Computed values

We ran PBEsol on r²SCAN+rVV10 geometries on a Pca2_1 Hf₀.₅Zr₀.₅O₂ (100) slab in vacuum (6 cation layers) (P ∥ c, alternating Hf/Zr planes, 2 H₂O(ads)/26 Å² on each face) (remark: not checked against measurements; sensitive to the arrangement of H) and found that its vacuum level difference between the polar faces (positive minus negative) is 0.14 eV.